Simulation summary

LaMg3As3 [P63/mmc], electrons
functional: r²SCAN + SOC
remark: The undoped crystal's own electrons and holes change the coefficient by 10 μV/K or more up to 10¹⁸ per cm³ at 900 K, and the second set's often at heavier doping and lower temperature too. Those values hang on the gap, and on giving electrons and holes the same relaxation time. r2SCAN usually makes a gap too narrow. HSE06 gives these bands a gap of 1.20 eV
thermoelectric power (TEP) at 900 K with doping of 1e+18 per cubic centimetre: -613 uV/K
thermoelectric power (TEP) at 900 K with doping of 1e+19 per cubic centimetre: -484 uV/K
thermoelectric power (TEP) at 900 K with doping of 1e+20 per cubic centimetre: -289 uV/K
thermoelectric power (TEP) at 900 K with doping of 1e+21 per cubic centimetre: -110 uV/K

Sr3O(CO4) [I4/mcm], holes
functional: r²SCAN + SOC
thermoelectric power (TEP) at 300 K with doping of 1e+18 per cubic centimetre: 575 uV/K
thermoelectric power (TEP) at 300 K with doping of 1e+19 per cubic centimetre: 379 uV/K
thermoelectric power (TEP) at 300 K with doping of 1e+20 per cubic centimetre: 203 uV/K
thermoelectric power (TEP) at 300 K with doping of 1e+21 per cubic centimetre: 99 uV/K

ordered Sr0.8Ca0.2F2 [I4/m, #87]
functional: DFT (r2SCAN)
mean force-constant self-term for Sr: 140 N/m
mean force-constant self-term for Ca: 113 N/m
mean force-constant self-term for F: 77 N/m

α-cadmium indium selenide, at 300 K
functional: r²SCAN+rVV10
cutoff frequency for 50% of the phonon heat transport in 100 nm grains: 40 1/cm
cutoff frequency for 90% of the phonon heat transport in 100 nm grains: 78 1/cm

AgYBaSe3 [Cmcm, #63], n-type carriers
functional: HSE06 + SOC
(S²σ/τ)_max at T = 300 K: 3.9 ×10¹⁰ W/(m K² s)
(S²σ/τ)_max at T = 600 K: 11 ×10¹⁰ W/(m K² s)
(S²σ/τ)_max at T = 900 K: 20 ×10¹⁰ W/(m K² s)

fluornatrocoulsellite (AlMg3CaNa3F14)
functional: DFT (r2SCAN)
one-dimensional rms displacement of Na atoms at 0 K: 0.075 angstrom
one-dimensional rms displacement of Ca atoms at 0 K: 0.050 angstrom
one-dimensional rms displacement of Mg atoms at 0 K: 0.049 angstrom
one-dimensional rms displacement of Al atoms at 0 K: 0.044 angstrom
one-dimensional rms displacement of F atoms at 0 K: 0.062 angstrom

wolframite-type gallium tantalate, Ta 4f7/2 core-level photoemission
functional: hybrid DFT (HSE06)
VBM-referenced binding energy (BE): 22.63 eV

CrMnY2O6 [P21/c, #14], at 300 K
functional: r²SCAN+U
frequency below which phonons contribute 50% of κL: 78 1/cm
frequency below which phonons contribute 90% of κL: 234 1/cm

UCaLiF8 [I-4, #82], at 300 K
functional: r²SCAN+U
κL,a: 2.0 W/(m K)
lattice thermal conductivity along [010]: 2.0 W/(m K)
κL along c: 1.6 W/(m K)

Gd2SrO4 [Fd-3m, #227]
functional: DFT (r2SCAN)
remark: without LO-TO splitting
top zone-centre optical mode: 544 1/cm

Rh3LaB [Pm-3m, #221]
functional: DFT (r2SCAN)
one-dimensional rms displacement of La atoms at 298 K: 0.074 angstrom
one-dimensional rms displacement of Rh atoms at 298 K: 0.076 angstrom
one-dimensional rms displacement of B atoms at 298 K: 0.082 angstrom

Sc3O3(PO4) [R3m], electrons
functional: HSE06 + SOC
thermoelectric power (TEP) at 600 K with doping of 1e+18 per cubic centimetre: -796 uV/K
thermoelectric power (TEP) at 600 K with doping of 1e+19 per cubic centimetre: -598 uV/K
thermoelectric power (TEP) at 600 K with doping of 1e+20 per cubic centimetre: -399 uV/K
thermoelectric power (TEP) at 600 K with doping of 1e+21 per cubic centimetre: -196 uV/K

PdY2O4 [Pbca, #61]
functional: DFT (r2SCAN)
one-dimensional rms displacement of Y atoms at 0 K: 0.036 angstrom
one-dimensional rms displacement of Pd atoms at 0 K: 0.034 angstrom
one-dimensional rms displacement of O atoms at 0 K: 0.055 angstrom

fluorite plutonium dioxide
functional: DFT (r2SCAN)
magnetic moment per atom: 0.0 μB per atom

strontium hydroxychloride [P63mc, #186]
functional: DFT (r2SCAN)
E_f: -2.4 eV per atom

MgZnPdO4 [Imma]
functional: DFT (r2SCAN)
relative change in cell parameter a (%) for a relative volume change of 1%: 0.40
Δb/b (%) per 1% ΔV/V: 0.24
Δc/c (%) per 1% ΔV/V: 0.36